Simulation summary

- one Li atom on free-standing graphene with a single C vacancy, at 4% biaxial tension: HSE06+rVV10 on r2SCAN+rVV10 geometries (remark: the same calculation in r2SCAN+rVV10 missed its lab check) binding energy (at its deepest site, against the free atom, positive if bound) 3.34 eV, energy relative to the free atom (at the transition state for passing through) -1.72 eV, energy relative to an adatom on the pristine sheet (at its deepest site) -1.64 eV, energy relative to an adatom on the pristine sheet (at the transition state for passing through) -0.03 eV
- non-crystalline In–Ga–Zn oxide with [In]:[Ga]:[Zn] = 4:2:3, O atom (neighbours In at 2.08 Å (which has 4 O), In at 2.09 Å (5 O), In at 2.21 Å (6 O); 2.28 Å from the defect) at an O vacancy (charge +2; the missing O was bonded to 4 In; nearest metals In at 2.3 Å, In at 2.3 Å, In at 2.6 Å, In at 2.6 Å and In at 3.3 Å): HSE06 on r2SCAN geometries (remark: such values missed their lab check; a learned potential made the glass) quadrupole coupling C_Q of ¹⁷O 5.71 MHz, field-gradient asymmetry η 0.71
- CaCu5-type SrPt<sub>5</sub>, r2SCAN-relaxed structure: HSE06 + Boltzmann transport with a constant mean free path (remark: the same calculation in r2SCAN missed its lab check; the mean Hall coefficient's sign depends on the scattering that is assumed) ordinary weak-field Hall coefficient at 295 K (negative if electron-like) (field along a) -2.58 ×10⁻¹⁰ m³/C, ordinary weak-field Hall coefficient at 295 K (negative if electron-like) (field along c) -0.279 ×10⁻¹⁰ m³/C, ordinary weak-field Hall coefficient at 295 K (negative if electron-like) (averaged over directions) -1.81 ×10⁻¹⁰ m³/C
- amorphous InGaZnO<sub>4</sub> with one O atom replaced by N, fourfold-coordinated O site, originally 1.90 Å from Ga, 2.13 Å from Zn, 2.18 and 2.25 Å from two In: hybrid DFT (HSE06) (remark: a learned potential made the glass; not checked against measurements, and a related check on crystals missed; a single hole may be bound too weakly; one site in one model) effective correlation energy U -0.05 eV
- SiO<sub>2</sub> on Si<sub>0.75</sub>Ge<sub>0.25</sub>(001) strained to the silicon lattice, Si dangling bond (backed by two Si and one Ge, a centre of the Pb family) near the interface, 0.9 Å into the Si0.75Ge0.25 from interface 1, total charge -1, reaction: Si-H → H in one of that atom's back bonds: DFT (r2SCAN) (remark: one path at one site in one model; a carrier stays in the bands, so the reacting atoms have another charge; only H's modes are counted, with one too many at the saddle; the same calculation in HSE06 missed its lab check) zero-point correction to the forward barrier (with hydrogen) 0.000 eV, zero-point correction to the forward barrier (with deuterium) 0.000 eV, zero-point correction to the reverse barrier (with hydrogen) -0.007 eV, zero-point correction to the reverse barrier (with deuterium) -0.005 eV, zero-point correction to the reaction energy (with hydrogen) 0.008 eV, zero-point correction to the reaction energy (with deuterium) 0.005 eV
- bare Rh(111), surface Rh atom (bonded to 9 Rh, and to Al of the adsorbate; level with the adsorbate-free surface's top heavy atom) beside intact adsorbed AlCl3, coverage 1.01 per nm²: RPBE ΔSCF on r2SCAN+rVV10 geometries (remark: its lab check passed, but had no case like this; at best metastable, as a reacted form is lower) core-level Rh 3d5/2 binding energy (from the Fermi level, calibrated to one measured line) 306.82 eV, core-level Rh 3d5/2 binding-energy shift (relative to the substrate's own line) -0.40 eV
- reaction WH(Cp)* → W(Cp)* + H* on W(110): harmonic transition-state theory on r2SCAN+rVV10//rev-vdW-DF2 (remark: the same calculation in rev-vdW-DF2 missed its lab check on barriers) log10 of the forward rate constant in s⁻¹ (200 °C) 8.1, log10 of the forward rate constant in s⁻¹ (300 °C) 9.1, log10 of the forward rate constant in s⁻¹ (400 °C) 9.7, log10 of the backward rate constant in s⁻¹ (300 °C, per site at unit coverages) 9.9
- cubic yttrium oxide (Ia-3, cubic), point defect Zr<sub>Y</sub>, minimum-energy configuration at every charge state: DFT (r2SCAN) (remark: its two charges lie on unlike sites or axes; not checked against measurements) transition level above valence band (0/-1) 4.61 eV, pressure coefficient of the transition level's height above the valence band (0/-1) 28 meV/GPa, pressure coefficient of the transition level's depth below the conduction band (0/-1) -1 meV/GPa
- 4H-silicon carbide, point defect O<sub>C</sub>, 4H polytype, charge +1, spin 1/2, on the hexagonal site of C, about Cs symmetry, nucleus: Si with 3 C at 1.85 Å, with the most spin: DD-PBE0 on HSE06 geometries (remark: the isotropic part lacks core polarization) isotropic ²⁹Si hyperfine coupling a -303 MHz, axial ²⁹Si hyperfine coupling b (A∥ = a + 2b) -59.5 MHz
- N<sub>2</sub>* on PhEt-covered Ru(0001) (1.3 PhEt nm⁻²), 1.59 nm² cell, PhEt: ethylbenzene: r2SCAN+rVV10//rev-vdW-DF2 (remark: the same calculation in rev-vdW-DF2 missed its lab check on clean surfaces) adsorption energy (negative if bound) -0.81 eV
- the gas-phase reaction SiH3(NCO) → SiH2 + HNCO: PBE0-D3(BJ) (remark: not checked against measurements; the saddle lies below the separated products) activation enthalpy at 298 K (one step) 314.1 kJ/mol, activation entropy at 298 K and 1 bar (one step) 2 J/(mol K)
- CH<sub>3</sub>NCH<sub>2</sub> on Si-terminated MnP-type RhSi(011), axes b < a < c: RPBE//rev-vdW-DF2 (remark: the same calculation in rev-vdW-DF2 missed its lab check) adsorption energy (negative if bound) -0.75 eV, formation energy (against CH4(g), NH3(g) and H2(g)) 2.56 eV
- B interstitial located at the Sigma 9 (221)[1-10] symmetric tilt boundary in RuAl of CsCl type, lowest-energy site, one solute atom per 0.80 nm²: DFT (r2SCAN) shortest B-Ru distance from the solute 2.06 Å, shortest B-Al distance from the solute 2.22 Å, Bader charge of the B solute -0.61 e, Voronoi volume of the B solute 10.5 Å³
- O vacancy near the SiO<sub>2</sub>/Si<sub>0.5</sub>Ge<sub>0.5</sub>(001) interface, Si<sub>0.5</sub>Ge<sub>0.5</sub> coherently strained to Si, 0.3 Å deep in Si<sub>0.5</sub>Ge<sub>0.5</sub>, measured from interface 1: TASK (remark: one site in one model; shallow levels aren't counted) stable charge across the gap of Si0.5Ge0.5 0.00 e
- amorphous SiO<sub>2</sub> with 4.1 OH per 100 Å² of surface, reaction [C4H12NSi]* + Mo(cht)(CO)3 → [C4H12NSi]Mo(cht)(CO)2* + CO (Mo(cht)(CO)3 = tricarbonyl(cycloheptatriene)molybdenum) at a full inhibitor layer of bis(dimethylamino)dimethylsilane (bound by SiMe2(NMe2)2 + H* → SiC4H12N* + C2H7N; 2.1 per nm²), less one molecule per cell,, 1.45 nm² supercell, gas pressure 10 Pa: transition-state theory on r2SCAN+rVV10 (remark: not checked against measurements; a lower path may exist; from a constrained structure, not a true saddle; one patch of a glass that a learned potential made; the constraint may raise the top; the reference layer relaxed to a lower form; the slab has a lower form; with estimated vibrations) log10 of the prefactor of the reaction from the adsorbed state in s⁻¹ (250 °C) 12.6, log10 of the rate constant of the reaction from the adsorbed state in s⁻¹ (250 °C) -5.7
- gaseous AlH(OEt), name: ethoxohydridoaluminium: ωB97M-V//ωB97X-D3(BJ) (remark: not checked against measurements) vertical ionization energy 7.53 eV, adiabatic ionization energy 6.62 eV, vertical electron affinity 0.82 eV, adiabatic electron affinity 1.23 eV, anion vertical detachment energy 1.56 eV